{"compound": "Ge2Si", "space_group": "C2/m, monoclinic", "system": "(1 0 0) slab, 11.9-Å-thick slab passivated with hydrogen", "method": "DFT (PBE)", "calculated minimum vertical band gap [eV]": 0.975}
{"compound": "YCI", "space_group": "C2/m", "system": "sheet, 1 layer", "method": "optB88-vdW", "calculated E_gap [eV]": 0.00, "measured": "bulk YCI (C2/m): band gap 0 eV (a metal, no gap)"}